Q: What does ωB97M-V//ωB97X-D3(BJ) give for gaseous Fe(NO)2 (name: dinitrosyliron) (remark: not checked against measurements; unsure, as CCSD(T) disagrees; spin-contaminated; not a one-electron transition, so may not be a spectrum's first strong band)?
A: The VIE is 9.51 eV.

Q: What does r²SCAN+rVV10 give for the reaction Si-H* + Si3H8 → Si-SiH3* + SiH3(SiH3) on Si(100)-(2×1), with one H on each dimer atom (1.18 nm² cell)?
A: The length of the new Si-Si bond in the product is 2.34 Å.

Task: estimate the rev-vdW-DF2 result for NO-covered Cu(111) (0.9 nm² surface supercell).
Answer: Φ(θ = 14.4 nm⁻²) 6.16 eV, adsorbate Bader charge, averaged over the adlayer, at 14.4 adsorbates/nm² -0.36 e, Φ(θ = 17.7 nm⁻²) 5.83 eV and adsorbate Bader charge, averaged over the adlayer, at 17.7 adsorbates/nm² -0.22 e

Task: estimate the rev-vdW-DF2//r²SCAN+rVV10 result for the reaction MoO2Cl2 → MoO2Cl2* (between the inhibitors) at a full inhibitor layer of ethanol (bound by EtOH → C2H5O* + ½ H2; 5.7 per nm²), less one molecule per cell, on clean (0001) surface of ruthenium (1.57 nm² surface unit cell) (remark: not checked against measurements; the inhibitors move aside, over an unknown barrier; the top may be a constrained point on the way into the layer).
Answer: transition-state energy relative to the separated reactants -0.58 eV

Q: What does ωB97X-D3(BJ) give for gaseous InH⁺ (doublet, cation of: indium monohydride)?
A: The q$_{Hirshfeld}$(In) is 0.96 e, the q$_{Hirshfeld}$(H) is 0.04 e, the Hirshfeld atomic spin population of indium is 0.61 and the Hirshfeld atomic spin population of hydrogen is 0.39.

Task: estimate the HSE06-D3(BJ)//r²SCAN+rVV10 result for an inhibitor layer of butylamine (bound by BuNH2 + OH* → C4H10N* + H2O) on amorphous SiO2 with 4.1 OH per nm² (1.45 nm² cell) (remark: r2SCAN+rVV10 missed its lab check on layers' densities and losses; one patch of a glass that a learned potential made; the full layer is unfavourable at 200 °C and 100 Pa; the slab has a lower form; this layer may not form).
Answer: number of molecules per unit area at saturation (until sites run out or further molecules gain over 0.6 eV less than the first) 3.4 molecules per nm²

Q: What does RPBE on r²SCAN+rVV10 geometries give for one Cu atom on defect-free freestanding single-layer 1T-SnS$_{2}$ (remark: not checked against measurements)?
A: The through-sheet diffusion barrier from where the atom lands is 2.16 eV.

Task: estimate the PBE0-D3(BJ)//ωB97X-D3(BJ) result for gaseous V(OMe)4⁻ (triplet, anion of: tetramethoxovanadium) (remark: the singlet is spin-contaminated, so the true gap is probably about twice this).
Answer: E(singlet) − E(triplet) 0.55 eV

Q: What does DFT (PBEsol) give for the extrinsic stacking fault on (1 1 1) with displacement vector 1/6[1 1 -2] on each of two planes in fcc Au (remark: not checked against measurements)?
A: The stacking fault energy is 0.034 J/m².

Task: estimate the transition-state theory on rev-vdW-DF2//r²SCAN+rVV10 result for the reaction [C4H11N]* + MoCl5 → [C4H11N]·MoCl5 at a full inhibitor layer of butylamine (bound by BuNH2 → C4H11N*; 1.7 per nm²), less one molecule per cell, on amorphous Si$_{3}$N$_{4}$ with surface densities of 4.3 NH$_{2}$ and 4.3 NH per nm² (1.16 nm² surface unit cell, gas-phase pressure of 10 Pa) (remark: not checked against measurements; its edge-sharing tetrahedra may be unusually reactive; one patch of a glass that a learned potential made; the slab has a lower form; with estimated vibrations).
Answer: log10(net TOF / s⁻¹) at 250 °C, without competing reactions -7.4, log10(net TOF / s⁻¹) at 400 °C, without competing reactions -5.1 and log10(net TOF / s⁻¹) at 550 °C, without competing reactions -4.5

Q: What does r²SCAN ΔSCF on r²SCAN+rVV10 geometries give for an O atom (in ClMoO2; bonded to Mo) of the adsorbed product of the step MoO2Cl2 → MoO2Cl* + Cl* on clean anatase TiO$_{2}$(101) surface (θ = 0.86 nm⁻²) (remark: not checked against measurements; the product may have lower forms)?
A: The O 1s core-electron binding energy shift (ΔCEBE) relative to O bound to Mo in an isolated MoO$_{2}$Cl$_{2}$ molecule is -1.59 eV, the initial-state contribution to the O 1s core-level shift relative to O bonded to Mo in gas-phase MoO$_{2}$Cl$_{2}$ is -0.06 eV and the screening term in ΔE$_{B}$(O 1s) relative to Mo-bound O in MoO$_{2}$Cl$_{2}$(g) is -1.53 eV.

Q: What does r²SCAN+rVV10//rev-vdW-DF2 give for the reaction MoO2Cl* → MoOCl* + O* on Mo(110) (remark: the same calculation in rev-vdW-DF2 missed its lab check)?
A: The activation energy from the adsorbed reactant is 0.41 eV.